BeZnS2 (P-4m2) / GGA-PBEsol / bulk modulus B 88 GPa
antifluorite Rb2Te (Fm-3m), -2% uniaxial strain along [001] / GGA-PBEsol / bulk modulus B 13 GPa